Calculated properties

PBE0-D3(BJ)/SMD//B3LYP-D4 run on Ge(GeH3)3-GeH3 + HF + H3O⁺ in water, Ge-Ge bond cleavage (cluster model of germanium), 3 extra explicit H2O, preassociated etchant at 1 mol/L, alternative to the lowest path found, direct route, no adduct (remark: this method missed its lab check; ωB97M-V's barriers for Ge and SiGe are far above those from measured etch rates) finished: maximum Gibbs energy rise from the reactants or any minimum to a later transition state at 25 °C = 182.6 kJ mol⁻¹
r2SCAN run on V2AlC (P6_3/mmc), bismuth diffusion by exchange with a vacancy, replacing aluminum, with an aluminum-site vacancy as its partner finished: magnetic moment of Bi at the transition state = 0 Bohr magnetons, saddle-point relaxation volume = 8.2 Å³, minimum Bi-V distance at the transition state = 2.74 Å, minimum Bi-Al distance at the transition state = 2.77 Å
ωB97X-D3(BJ) run on Ir(hfac)(CO)2(g) + HCOOH(g) → Ir(HCOO)(CO)2(g) + Hhfac(g), Hhfac: hexafluoroacetylacetone (enol), hfac: hexafluoroacetylacetonate finished: d(Ir–O) of the new bond in the first product = 2.12 Å, Mayer bond order (MBO) of the newly formed Ir–O bond in the first product = 0.88, Hirshfeld atomic charge of iridium in product 1 = 0.12 e, new H–O bond length in the second product = 0.99 Å, MBO of the newly formed H–O bond in product 2 = 0.88
HSE06 ΔSCF run on Si2N2O/Si(001), Si atom (bonded to 4 N at 1.69 to 1.89 Å; 2.8 Å from the defect's centre; 0.9 Å into the amorphous Si2N2O from the interface) at an N vacancy (charge +1; 3.2 Å into the amorphous Si2N2O from the interface) in a stack (remark: atoms' shifts narrowly missed their lab check; one small model of the interface; the frozen core made Si's shifts 12% too large in test molecules) finished: Si 2p core-level shift relative to the same atom in the defect-free structure = 0.66 eV
harmonic transition-state theory on rev-vdW-DF2 run on reaction Ni(acac)2* + H* → Ni(acac)* + Hacac* on Al-terminated NiAl(100), Hacac: acetylacetone (enol), acac: acetylacetonate (remark: this method missed its lab check on barriers; the path may rise further; an H atom lies under the surface at this top, so a lower path may exist; the barrier may be far too high, as the path may not begin at the reactant's lowest pose; only an estimate, as no saddle converged) finished: base-10 logarithm of the per-site forward rate constant in s⁻¹ at 200 °C and unit coverages = -14.9, base-10 logarithm of the per-site forward rate constant in s⁻¹ at 300 °C and unit coverages = -9.9, base-10 logarithm of the per-site forward rate constant in s⁻¹ at 400 °C and unit coverages = -6.5, log10(k_rev/s⁻¹) at 300 °C, per site at unit coverages = -8.6
rev-vdW-DF2 run on layer of F adatoms on the (100) surface of Rh, surface cell area 1.16 nm² finished: electron work function at a surface coverage of 7.7 nm⁻² = 6.92 eV, layer-averaged Bader charge of the adsorbates at a surface density of 7.7 nm⁻² = -0.56 e, electron work function at a surface coverage of 10.3 nm⁻² = 7.23 eV, layer-averaged Bader charge of the adsorbates at a surface density of 10.3 nm⁻² = -0.53 e, electron work function at a surface coverage of 13.8 nm⁻² = 7.66 eV, layer-averaged Bader charge of the adsorbates at a surface density of 13.8 nm⁻² = -0.52 e
ωB97X-D3(BJ) run on gas-phase reaction Rh(hfac)(CO) + CH3OH → RhH(CH3O)(hfac)(CO), hfac: hexafluoroacetylacetonate finished: ΔS_rxn at 298 K and 1 bar = -171.2 J/(mol K), ZPE correction to ΔH_rxn = -0.8 kJ mol⁻¹
RPBE on rescaled r2SCAN geometries run on W (Im-3m), pair of O atoms occupying interstitial sites, supercell size: 108 sites (remark: not checked against measurements; the interaction reaches far, so further shells and periodic images may matter; only an order of magnitude, with no vibrational entropy) finished: equilibrium log₁₀[c_pair/(c1 c2)] in dilute solution at 100 °C (c1 and c2 for unpaired atoms, all concentrations per host atom) = 16.9, equilibrium log₁₀[c_pair/(c1 c2)] in dilute solution at 400 °C (c1 and c2 for unpaired atoms, all concentrations per host atom) = 9.3
ωB97M-V/C-PCM//B3LYP-D4 run on Si–Si bond rupture in aqueous medium with OH⁻ as the etching species (silicon represented by the cluster Si(SiH3)2(OH)–SiH3), associative attack at 1 molar etchant, with 2 more water molecules included explicitly (remark: this method missed its lab check) finished: free energy of the product complex with respect to the isolated reactants at 25 °C = -111.3 kJ mol⁻¹
HSE06-D3(BJ)//r2SCAN+rVV10 run on diamond(100)-(2×1), with one H on each dimer atom, etch step (*C)2(*CH)CH + HF(g) → (*C)(*CH)CHF + *CH (HF breaking the C-C back bond), 1.01 nm² cell (remark: not checked against measurements) finished: binding energy of the reactant to the surface (negative if bound) = -0.10 eV, energy change on forming the product from the separated reactants = 3.46 eV
RPBE//rev-vdW-DF2 run on the reaction cyclo[CH2CH2CH2CH2CH]* → cyclo[CH2CH2CH2CHCH]* + H* on Al/Cu-terminated η2-CuAl(001) (axes b < c < a) finished: transition-state energy relative to the adsorbed reactant = 1.14 eV
HSE06 ΔSCF on r2SCAN+rVV10 geometries run on β-Si3N4(0001) with 6.0 NH2 and 6.0 NH per nm², C atom (in C6H18HfN3; bonded to 3 H and N; one of 2 alike) of the adsorbed product of the step N-Hf(NEtMe)3* + NH3 → N-Hf(NH2)(NEtMe)2* + HNEtMe (earlier: Hf(NEtMe)4 binds at N-H and loses NEtMe as HNEtMe), coverage 0.67 per nm² (remark: not checked against measurements; the product may have lower forms) finished: C 1s CLS referenced to C bonded to 3 H and N in free Hf(NMeEt)4, average of 4 like atoms = -1.62 eV
HSE06-D3(BJ)//r2SCAN+rVV10 run on F-terminated m-HfO2(-111) (18.3 F nm⁻²), reaction Hf(TMEDA)* + 4 F* → Hf vacancy + HfF4(TMEDA)(g) (TMEDA = tetramethylethylenediamine) at a top Hf atom (originally bonded to 6 F; already out on the surface, 6.3 Å from its lattice site), rebuilt surface, 1.31 nm² simulation cell (remark: not checked against measurements; the surface has many rebuilt forms, and lower ones may exist; the surface is metastable, as it has a lower form) finished: E_des(etch product) = 3.27 eV
r2SCAN run on InGaZnO4 (P2/m), W on In's site next to a vacancy of Ga, with its cations ordered, on the In site with 6 O neighbours at a mean 2.19 Å, net spin 1 μB at charge +1 and 0 μB at charge 0, in a metastable form at charge +1 (remark: the same atoms are lower as another defect; such energies were too low in their lab check) finished: vertical PL energy, conduction band electron captured by the defect at q = +1 = 1.02 eV, vertical optical transition energy for hole ionization at q = +1 = 0.77 eV
rev-vdW-DF2 run on OH-terminated α-cristobalite SiO2(101) with 4.9 single Si-OH groups per nm², band of the Si-O stretch of OH bonded to Si (mixed with the motion of the slab's own bonds; bend of OH bonded to Si; 5 modes per cell) at the reacting site before the step Ta-O-H* + HfCl4 → Ta-O-HfCl3* + HCl (earlier: TaCl5 binds at O-H and loses Cl as HCl, then H2O replaces the grafted group's Cl with OH, releasing HCl (four times)), cell area 1.6 nm² (remark: such values missed their lab check in r2SCAN+rVV10) finished: intensity-weighted band center in the harmonic approximation = 916 cm-1
PW6B95-D3(BJ)//ωB97X-D3(BJ) run on gas-phase abstraction Sc(Me-amd)Cp2 + H → Sc(CH3NC(CH3)NCH2)Cp2 + H2, Me-amd: N,N'-dimethylacetamidinate (remark: the same calculation in ωB97M-V missed its lab check on transition metals' reaction enthalpies) finished: 298 K reaction enthalpy = -84.2 kJ mol⁻¹